Calculated properties

According to Boltzmann transport at a constant relaxation time (r²SCAN's bands fitted to HSE06's, with spin-orbit coupling), monoclinic AgAlHg2Te4 (Pc) (temperature: 300, bands: hse06, doping: 19) has a thermopower at n = 10¹⁹ cm⁻³ and T = 300 K within the constant scattering time approximation of -57 μV K⁻¹, a m*_cond (10¹⁹ electrons/cm³, 300 K) of 0.11 m_0, a Fermi surface complexity factor at an electron concentration of 10¹⁹ cm⁻³ and 300 K of 0.7, a peak thermoelectric power factor (PF) for electrons at room temperature with a constant relaxation time of 10 fs of 1.1 μW/(cm K²), an n-type PF_max (best axis, 300 K, τ = 10 fs) of 1.2 μW/(cm K²) and a peak σS² along the most favorable axis relative to σS² along the least favorable axis at equal n-type doping (300 K) of 1.2.